DFT results

r2SCAN+rVV10 shifted to the HSE06 gap predicts that orthorhombic Rb<sub>2</sub>BeSe<sub>2</sub> (space group Ibam, no. 72) has an optical absorption edge at 1 μm⁻¹ (direct transitions only) of 3.82 eV, a theoretical onset–gap separation (E<sub>onset</sub> − E<sub>gap</sub>) of 0.34 eV, an optical absorption edge at 10 μm⁻¹ (direct transitions only) of 4.36 eV, an absorption coefficient at 589 nm from direct transitions of 0.00 per μm and an ideal solar cell efficiency η (thickness L = 0.5 μm, direct absorption) of 0.2 %.
r2SCAN shifted to the HSE06 gap predicts that hexagonal KAgSO<sub>4</sub> (space group P6<sub>3</sub>, no. 173) has an optical absorption edge at 1 μm⁻¹ (direct transitions only) of 5.30 eV, a theoretical onset–gap separation (E<sub>onset</sub> − E<sub>gap</sub>) of 0.88 eV, an optical absorption edge at 10 μm⁻¹ (direct transitions only) of 6.49 eV, an absorption coefficient at 589 nm from direct transitions of 0.00 per μm and an ideal solar cell efficiency η (thickness L = 0.5 μm, direct absorption) of 0.0 %.
r2SCAN shifted to the HSE06 gap gives orthorhombic Mg<sub>2</sub>(BO<sub>3</sub>)F (space group Pnma, no. 62) an optical absorption edge at 1 μm⁻¹ (direct transitions only) of 6.90 eV, a theoretical onset–gap separation (E<sub>onset</sub> − E<sub>gap</sub>) of 0.37 eV, an optical absorption edge at 10 μm⁻¹ (direct transitions only) of 8.60 eV, an absorption coefficient at 589 nm from direct transitions of 0.00 per μm and an ideal solar cell efficiency η (thickness L = 0.5 μm, direct absorption) of 0.0 %.
r2SCAN+U shifted to the HSE06 gap gives monoclinic MgNi(TeO<sub>3</sub>)<sub>2</sub> (space group C2/c, no. 15) an optical absorption edge at 1 μm⁻¹ (direct transitions only) of 4.07 eV, a theoretical onset–gap separation (E<sub>onset</sub> − E<sub>gap</sub>) of 0.26 eV, an optical absorption edge at 10 μm⁻¹ (direct transitions only) of 4.38 eV, an absorption coefficient at 589 nm from direct transitions of 0.00 per μm and an ideal solar cell efficiency η (thickness L = 0.5 μm, direct absorption) of 0.0 %.
r2SCAN shifted to the HSE06 gap gives monoclinic ThTeO<sub>5</sub> (space group C2/c, no. 15) an optical absorption edge at 1 μm⁻¹ (direct transitions only) of 4.82 eV, a theoretical onset–gap separation (E<sub>onset</sub> − E<sub>gap</sub>) of 0.96 eV, an optical absorption edge at 10 μm⁻¹ (direct transitions only) of 5.30 eV, an absorption coefficient at 589 nm from direct transitions of 0.00 per μm and an ideal solar cell efficiency η (thickness L = 0.5 μm, direct absorption) of 0.0 %.
r2SCAN+rVV10 shifted to the HSE06 gap gives monoclinic C<sub>6</sub>H<sub>4</sub>N<sub>2</sub>O<sub>6</sub> (space group P2<sub>1</sub>/c, no. 14) an optical absorption edge at 1 μm⁻¹ (direct transitions only) of 3.26 eV, a theoretical onset–gap separation (E<sub>onset</sub> − E<sub>gap</sub>) of 0.04 eV, an optical absorption edge at 10 μm⁻¹ (direct transitions only) of 3.44 eV, an absorption coefficient at 589 nm from direct transitions of 0.00 per μm and an ideal solar cell efficiency η (thickness L = 0.5 μm, direct absorption) of 2.5 %.
r2SCAN+rVV10 shifted to the HSE06 gap gives C11H9BrN2O2 (space group P-1) an optical absorption edge at 1 μm⁻¹ (direct transitions only) of 3.93 eV, a theoretical onset–gap separation (E<sub>onset</sub> − E<sub>gap</sub>) of 0.02 eV, an optical absorption edge at 10 μm⁻¹ (direct transitions only) of 4.11 eV, an absorption coefficient at 589 nm from direct transitions of 0.00 per μm and an ideal solar cell efficiency η (thickness L = 0.5 μm, direct absorption) of 0.1 %.
r2SCAN+U shifted to the HSE06 gap predicts that Tutton's salt K<sub>2</sub>Fe(SO<sub>4</sub>)<sub>2</sub>·6H<sub>2</sub>O has an optical absorption edge at 1 μm⁻¹ (direct transitions only) of 6.50 eV, a theoretical onset–gap separation (E<sub>onset</sub> − E<sub>gap</sub>) of 2.18 eV, an optical absorption edge at 10 μm⁻¹ (direct transitions only) of 8.16 eV, an absorption coefficient at 589 nm from direct transitions of 0.00 per μm and an ideal solar cell efficiency η (thickness L = 0.5 μm, direct absorption) of 0.0 %.
r2SCAN+rVV10 shifted to the HSE06 gap gives trigonal CsLiZrCl<sub>6</sub> (space group P-31c, no. 163) an optical absorption edge at 1 μm⁻¹ (direct transitions only) of 5.15 eV, a theoretical onset–gap separation (E<sub>onset</sub> − E<sub>gap</sub>) of 0.03 eV, an optical absorption edge at 10 μm⁻¹ (direct transitions only) of 5.24 eV, an absorption coefficient at 589 nm from direct transitions of 0.00 per μm and an ideal solar cell efficiency η (thickness L = 0.5 μm, direct absorption) of 0.0 %.
r2SCAN+U shifted to the HSE06 gap predicts that monoclinic Li<sub>4</sub>TaVO<sub>6</sub> (space group C2, no. 5) has an optical absorption edge at 1 μm⁻¹ (direct transitions only) of 3.18 eV, a theoretical onset–gap separation (E<sub>onset</sub> − E<sub>gap</sub>) of 0.26 eV, an optical absorption edge at 10 μm⁻¹ (direct transitions only) of 4.56 eV, an absorption coefficient at 589 nm from direct transitions of 0.00 per μm and an ideal solar cell efficiency η (thickness L = 0.5 μm, direct absorption) of 1.1 %.
r2SCAN+rVV10 shifted to the HSE06 gap predicts that hexagonal CeGdH<sub>2</sub>Br<sub>4</sub> (space group P-6m2, no. 187) has an optical absorption edge at 1 μm⁻¹ (direct transitions only) of 3.87 eV, a theoretical onset–gap separation (E<sub>onset</sub> − E<sub>gap</sub>) of 0.00 eV, an optical absorption edge at 10 μm⁻¹ (direct transitions only) of 6.73 eV, an absorption coefficient at 589 nm from direct transitions of 0.00 per μm and an ideal solar cell efficiency η (thickness L = 0.5 μm, direct absorption) of 0.1 %.
r2SCAN+rVV10 shifted to the HSE06 gap gives monoclinic C<sub>10</sub>H<sub>14</sub>Cl<sub>4</sub> (space group P2<sub>1</sub>, no. 4) an optical absorption edge at 1 μm⁻¹ (direct transitions only) of 6.00 eV, a theoretical onset–gap separation (E<sub>onset</sub> − E<sub>gap</sub>) of 0.00 eV, an optical absorption edge at 10 μm⁻¹ (direct transitions only) of 6.00 eV, an absorption coefficient at 589 nm from direct transitions of 0.00 per μm and an ideal solar cell efficiency η (thickness L = 0.5 μm, direct absorption) of 0.0 %.
r2SCAN shifted to the HSE06 gap gives rhombohedral ordered KGa<sub>0.5</sub>Al<sub>0.5</sub>F<sub>3</sub> (space group R-3, no. 148) an optical absorption edge at 1 μm⁻¹ (direct transitions only) of 5.74 eV, a theoretical onset–gap separation (E<sub>onset</sub> − E<sub>gap</sub>) of 0.13 eV, an optical absorption edge at 10 μm⁻¹ (direct transitions only) of 5.90 eV, an absorption coefficient at 589 nm from direct transitions of 0.00 per μm and an ideal solar cell efficiency η (thickness L = 0.5 μm, direct absorption) of 0.0 %.
r2SCAN shifted to the HSE06 gap gives trigonal cesium scandium molybdate (CsScMo<sub>2</sub>O<sub>8</sub>) (space group P-3m1, no. 164) an optical absorption edge at 1 μm⁻¹ (direct transitions only) of 5.39 eV, a theoretical onset–gap separation (E<sub>onset</sub> − E<sub>gap</sub>) of 0.18 eV, an optical absorption edge at 10 μm⁻¹ (direct transitions only) of 5.57 eV, an absorption coefficient at 589 nm from direct transitions of 0.00 per μm and an ideal solar cell efficiency η (thickness L = 0.5 μm, direct absorption) of 0.0 %.
r2SCAN shifted to the HSE06 gap gives monoclinic NaLi<sub>4</sub>ReO<sub>6</sub> (space group C2/m, no. 12) an optical absorption edge at 1 μm⁻¹ (direct transitions only) of 3.90 eV, a theoretical onset–gap separation (E<sub>onset</sub> − E<sub>gap</sub>) of 0.18 eV, an optical absorption edge at 10 μm⁻¹ (direct transitions only) of 4.04 eV, an absorption coefficient at 589 nm from direct transitions of 0.00 per μm and an ideal solar cell efficiency η (thickness L = 0.5 μm, direct absorption) of 0.1 %.
r2SCAN shifted to the HSE06 gap gives monoclinic Ca<sub>4</sub>DyO(BO<sub>3</sub>)<sub>3</sub> (space group Cm, no. 8) (remark: 4f levels left out) an optical absorption edge at 1 μm⁻¹ (direct transitions only) of 6.93 eV, a theoretical onset–gap separation (E<sub>onset</sub> − E<sub>gap</sub>) of 0.70 eV, an optical absorption edge at 10 μm⁻¹ (direct transitions only) of 7.60 eV, an absorption coefficient at 589 nm from direct transitions of 0.00 per μm and an ideal solar cell efficiency η (thickness L = 0.5 μm, direct absorption) of 0.0 %.
r2SCAN+rVV10 shifted to the HSE06 gap predicts that rhombohedral TmHIBr (space group R3m, no. 160) (remark: 4f levels left out) has an optical absorption edge at 1 μm⁻¹ (direct transitions only) of 4.37 eV, a theoretical onset–gap separation (E<sub>onset</sub> − E<sub>gap</sub>) of 0.28 eV, an optical absorption edge at 10 μm⁻¹ (direct transitions only) of 4.47 eV, an absorption coefficient at 589 nm from direct transitions of 0.00 per μm and an ideal solar cell efficiency η (thickness L = 0.5 μm, direct absorption) of 0.0 %.
r2SCAN shifted to the HSE06 gap predicts that orthorhombic CsCdRhF<sub>6</sub> (space group Imma, no. 74) has an optical absorption edge at 1 μm⁻¹ (direct transitions only) of 3.58 eV, a theoretical onset–gap separation (E<sub>onset</sub> − E<sub>gap</sub>) of 0.22 eV, an optical absorption edge at 10 μm⁻¹ (direct transitions only) of 3.89 eV, an absorption coefficient at 589 nm from direct transitions of 0.00 per μm and an ideal solar cell efficiency η (thickness L = 0.5 μm, direct absorption) of 0.9 %.
r2SCAN+rVV10 shifted to the HSE06 gap predicts that CsCd5Cl11 (space group C2/m) has an optical absorption edge at 1 μm⁻¹ (direct transitions only) of 4.90 eV, a theoretical onset–gap separation (E<sub>onset</sub> − E<sub>gap</sub>) of 0.45 eV, an optical absorption edge at 10 μm⁻¹ (direct transitions only) of 5.59 eV, an absorption coefficient at 589 nm from direct transitions of 0.00 per μm and an ideal solar cell efficiency η (thickness L = 0.5 μm, direct absorption) of 0.0 %.
r2SCAN shifted to the HSE06 gap gives trigonal BaNpTaO<sub>6</sub> (space group P-31c, no. 163) an optical absorption edge at 1 μm⁻¹ (direct transitions only) of 3.12 eV, a theoretical onset–gap separation (E<sub>onset</sub> − E<sub>gap</sub>) of 0.09 eV, an optical absorption edge at 10 μm⁻¹ (direct transitions only) of 3.14 eV, an absorption coefficient at 589 nm from direct transitions of 0.00 per μm and an ideal solar cell efficiency η (thickness L = 0.5 μm, direct absorption) of 2.9 %.
r2SCAN+rVV10 shifted to the HSE06 gap gives In2PaBr4Cl2 (space group C2/m) an optical absorption edge at 1 μm⁻¹ (direct transitions only) of 4.13 eV, a theoretical onset–gap separation (E<sub>onset</sub> − E<sub>gap</sub>) of 1.18 eV, an optical absorption edge at 10 μm⁻¹ (direct transitions only) of 5.20 eV, an absorption coefficient at 589 nm from direct transitions of 0.00 per μm and an ideal solar cell efficiency η (thickness L = 0.5 μm, direct absorption) of 1.1 %.
r2SCAN shifted to the HSE06 gap predicts that Na3Mg2US6 (space group C2/m) has an optical absorption edge at 1 μm⁻¹ (direct transitions only) of 3.62 eV, a theoretical onset–gap separation (E<sub>onset</sub> − E<sub>gap</sub>) of 0.66 eV, an optical absorption edge at 10 μm⁻¹ (direct transitions only) of 3.70 eV, an absorption coefficient at 589 nm from direct transitions of 0.00 per μm and an ideal solar cell efficiency η (thickness L = 0.5 μm, direct absorption) of 1.7 %.
r2SCAN+U shifted to the HSE06 gap predicts that rhombohedral Zn<sub>2</sub>CoF<sub>6</sub> (space group R3, no. 146) has an optical absorption edge at 1 μm⁻¹ (direct transitions only) of 6.03 eV, a theoretical onset–gap separation (E<sub>onset</sub> − E<sub>gap</sub>) of 1.56 eV, an optical absorption edge at 10 μm⁻¹ (direct transitions only) of 7.29 eV, an absorption coefficient at 589 nm from direct transitions of 0.00 per μm and an ideal solar cell efficiency η (thickness L = 0.5 μm, direct absorption) of 0.0 %.
r2SCAN+U shifted to the HSE06 gap gives the rubidium cerium cobalt fluoride RbCeCoF6 (space group #74) an optical absorption edge at 1 μm⁻¹ (direct transitions only) of 4.71 eV, a theoretical onset–gap separation (E<sub>onset</sub> − E<sub>gap</sub>) of 0.32 eV, an optical absorption edge at 10 μm⁻¹ (direct transitions only) of 8.68 eV, an absorption coefficient at 589 nm from direct transitions of 0.00 per μm and an ideal solar cell efficiency η (thickness L = 0.5 μm, direct absorption) of 0.0 %.